formula	case	method	remark	ground-state QTAIM charge of Ir [e]	q_Bader(Ir) with the core hole (hole charge included) [e]
O-covered Ir(111) (0.25 ML, fcc sites, 2×2)	surface Ir atom (bonded to O and 9 Ir, and to O of the adsorbate; 1.1 Å below the adsorbate-free surface's top heavy atom) beside intact adsorbed RuO4, at a coverage of 0.98/nm²	r2SCAN on r2SCAN+rVV10 geometries	a bond of the surface opens	0.44	0.26